{"compound": "monoclinic ZrO2", "system": "zirconium-site iridium (IrZr), charge 0, spin 1/2, about C1 symmetry, nucleus: Zr with 7 O at 2.06 to 2.32 Å, 3.36 Å from the atom with the most spin", "method": "r²SCAN on HSE06 geometries", "remark": "hardly checked against measurements for such a metal; the isotropic part is numerically unsure by about 3 MHz; the isotropic part lacks core polarization; in a test radical the isotropic part was over 25% off the all-electron value", "a_iso(⁹¹Zr) [MHz]": -10.4}
{"compound": "Hf1 O4 Zr1", "space_group": "Pc", "system": "magnesium-carbon pair (MgHf–CO), polar orthorhombic phase, Hf and Zr in alternate (001) planes, charge +1, spin 1/2, on the O site with 2 Hf and 1 Zr at a mean 2.11 Å, about C1 symmetry, nucleus: Zr with 7 O at 2.10 to 2.30 Å, 2.98 Å from the atom with the most spin", "method": "DD-PBE0 on HSE06 geometries", "remark": "this charge is never the stable one; the isotropic part is numerically unsure by about 3 MHz; the isotropic part lacks core polarization", "a_iso(⁹¹Zr) [MHz]": -20.6}